{"compound": "hexagonal Li2TiO2", "space_group": "P63/mmc", "method": "r²SCAN", "cell volume per atom [A^3/atom]": 8.4}
{"compound": "tetragonal PbSn2PoTe2", "space_group": "I4/mmm", "method": "r2SCAN+rVV10", "mass per unit volume [g/cm^3]": 7.55, "energy relative to competing phases [meV atom⁻¹]": 16, "crystal binding energy relative to isolated atoms [eV per atom]": 3.20}
{"compound": "CaMg2AsP", "space_group": "P3m1", "method": "r²SCAN", "mass per unit volume [g/cm^3]": 2.89, "energy relative to competing phases [meV atom⁻¹]": 4, "crystal binding energy relative to isolated atoms [eV per atom]": 3.49}
{"compound": "Ba3SrGa4Al2O12Te", "space_group": "Cm", "method": "r²SCAN", "compression modulus [GPa]": 79}
{"compound": "SrMo2O7", "space_group": "P21/c", "system": "temperature: 300", "method": "r²SCAN", "r2SCAN Boltzmann-transport lattice thermal conductivity κ_l along the best-conducting direction at 300 K [W/(m K)]": 0.92, "isotropic average of the lattice thermal conductivity tensor at 300 K without isotopic disorder (phonon Boltzmann equation, r2SCAN meta-GGA) [W/(m K)]": 0.77, "4-phonon to total scattering rate ratio for heat-carrying modes (phonon BTE, r2SCAN, 300 K) [%]": 30.7, "Λ at κ_cum/κ_L = 0.5 (r2SCAN phonon BTE, 300 K) [nm]": 4.0, "lattice contribution to the thermal conductivity along a at 300 K (Boltzmann transport, r2SCAN functional) [W/(m K)]": 0.90, "b-axis κ_l at T = 300 K obtained by solving the BTE with the r²SCAN functional [W/(m K)]": 0.63}
{"compound": "cubic SrNiH3", "space_group": "Pm-3m", "method": "r²SCAN", "polarization contrast in reflectance at 555 nm [points]": 0}
{"compound": "brownmillerite Sr2In2O5", "space_group": "Ima2", "method": "r²SCAN", "calculated band gap [eV]": 1.47}
{"compound": "Na5Cd12In12", "space_group": "I-43m", "method": "r²SCAN", "cell volume per atom [A^3/atom]": 24.1}
{"compound": "monoclinic Sr2ZrNbO6", "space_group": "P21/c", "method": "r²SCAN", "mass per unit volume [g/cm^3]": 5.60, "energy relative to competing phases [meV atom⁻¹]": 30, "crystal binding energy relative to isolated atoms [eV per atom]": 6.59, "DOS at E_F [per eV per atom]": 0.25}
{"compound": "open-framework Si (Si24)", "space_group": "Cmcm", "method": "DD-r2SCANH", "DD-r²SCANH direct–fundamental gap difference E_g,dir − E_g [eV]": 0.07}
{"compound": "tetragonal MgZn2BeS4", "space_group": "I-42m", "method": "r2SCAN+rVV10", "mass per unit volume [g/cm^3]": 3.25, "energy relative to competing phases [meV atom⁻¹]": 36, "crystal binding energy relative to isolated atoms [eV per atom]": 3.86}
{"compound": "trigonal In2Te", "space_group": "P-3m1", "system": "(01-11) slab", "method": "r2SCAN+rVV10", "surface energy σ [J/m²]": 0.38}
{"compound": "rhombohedral GaAlO3", "space_group": "R3c", "method": "G0W0@r2SCAN (with r2SCAN's spin-orbit coupling added)", "smallest direct bandgap in single-shot GW (G₀W₀) with spin–orbit effects [eV]": 6.98, "lowest direct bandgap relative to the fundamental bandgap (one-shot GW with spin-orbit interaction) [eV]": 0.09}
{"compound": "CoRhSe3", "space_group": "R-3", "method": "r2SCAN+rVV10", "compression modulus [GPa]": 128}
{"compound": "rhombohedral K3TaSeS3", "space_group": "R3m", "method": "r2SCAN+rVV10", "shear elastic modulus [GPa]": 9, "modulus of elasticity [GPa]": 24}
{"compound": "rhombohedral AuIn3Te5", "space_group": "R3", "system": "temperature: 300", "method": "r2SCAN+rVV10", "c-axis phonon thermal conductivity κ_ph at T = 300 K (Boltzmann transport equation, r²SCAN meta-GGA) [W/(m K)]": 0.32}